Calculated properties

Crystal, Space group, System, Theory, Remark, Result
Te8S, C2, "(100) surface, 11.0 Å film", PBEsol, "doubtful: the k-points may have missed a band edge, or a crossing of bands", electron affinity 4.0 eV
indium(II) telluride, "C2/m, monoclinic", "(010) facet, 4.4 Å slab", PBEsol, -, ionization potential 5.1 eV
C54-titanium disilicide, -, "neutral V_Ti defect, 36-atom supercell, Si-rich conditions", r²SCAN, doubtful: it includes the strain energy of another functional's geometry, defect formation energy 2.5 eV
Ti3YO6, "R3, rhombohedral", -, PBE, doubtful, density of states within about 0.4 eV of the Fermi level 0.574 states/eV per atom; spin polarisation near the Fermi level 56.70 %